crystal & symmetry & functional & result \\
\hline
CoFe$_2$Mn & Pmmm & SCAN & density of states within about 0.2 eV of the Fermi level 0.937 states/eV per atom; mean Fermi velocity 2.928 10⁵ m/s; spin polarisation near the Fermi level 13.79 %; largest spin moment on one atom 2.770 μB \\
CdO$_4$Sn$_2$Zn & P4/mmm & DFT (LDA) & density of states within about 0.2 eV of the Fermi level 0.175 states/eV per atom \\